compound; case; method; mean bond length from Zn to the ligand's O [Å]; mean bond length from Zn to water [Å]; number of hydrogen bonds donated to the outer waters; number of hydrogen bonds accepted from the outer waters
[Zn(NO2)(H2O)4]⁺(aq); "octahedral, singlet, ligand bound by 2 O; ligand, in any protonation state: nitrite"; B3LYP-D4/C-PCM with 12 explicit outer waters; 2.272; 2.095; 8; 3